| compound | space group | system | functional | d_min(O-Mo) [Å] |
|---|---|---|---|---|
| cubic Mo (molybdenum) | Im-3m | complex of off-centre F_Mo with one O interstitial, 108-site cell, pair separation 2.58 Å, no common host neighbours, F with 4 and O with 5 Mo neighbours | r²SCAN | 1.94 |